Calculated properties

Crystal & System & Functional & Remark & Result \\
\hline
densified a-SiO2 & one H2O molecule, at one cell's bottleneck, in a ring of 10 Si and 10 O atoms, centred 1.53 Å from the nearest atom of the undisturbed glass, closest contact H to O 1.48 Å, at the transition state & r²SCAN+rVV10 & the glass is a bond-switching model; a lower path may be missing & 7th highest guest harmonic frequency in the frozen-host approximation 530 cm-1; 8th highest guest harmonic frequency in the frozen-host approximation 380 cm-1 \\
a-SiC:H with 42 at.% H (modeled as Si40C44H60) & one HCl molecule, at one cell's lowest site, centred 1.76 Å from the nearest atom of the undisturbed glass, closest contact H to H 1.44 Å, at rest & r²SCAN+rVV10 & the glass is a bond-switching model; for the intact gas, which may also react with the glass & highest harmonic vibrational wavenumber of the guest in the rigid glass 2380 cm-1; 2nd highest harmonic frequency of the guest (host atoms fixed) 610 cm-1; 3rd highest harmonic frequency of the guest (host atoms fixed) 460 cm-1; 4th highest guest harmonic frequency in the frozen-host approximation 190 cm-1; 5th highest guest harmonic frequency in the frozen-host approximation 150 cm-1; 6th highest guest harmonic frequency in the frozen-host approximation 100 cm-1 \\
HfAl2O5 with an amorphous structure & one H2O molecule, at one cell's lowest site, centred 2.1 Å from the nearest atom of the undisturbed glass, closest contact H to O 1.38 Å, at rest & r²SCAN+rVV10 & a learned potential made the glass; bonds of the glass change; for the intact gas, which may also react with the glass & 7th highest guest harmonic frequency in the frozen-host approximation 440 cm-1; 8th highest guest harmonic frequency in the frozen-host approximation 370 cm-1; 9th highest guest harmonic frequency in the frozen-host approximation 290 cm-1 \\
Si4O5N2 with an amorphous structure & one Cl2 molecule, at one cell's bottleneck, in a ring of 6 Si, 3 N and 3 O atoms, centred 1.85 Å from the nearest atom of the undisturbed glass, closest contact Cl to Si 2.66 Å, at the transition state & r²SCAN+rVV10 & a learned potential made the glass; for the intact gas, which may also react with the glass & highest harmonic vibrational wavenumber of the guest in the rigid glass 540 cm-1; 2nd highest harmonic frequency of the guest (host atoms fixed) 250 cm-1; 3rd highest harmonic frequency of the guest (host atoms fixed) 250 cm-1; 4th highest guest harmonic frequency in the frozen-host approximation 230 cm-1; 5th highest guest harmonic frequency in the frozen-host approximation 200 cm-1 \\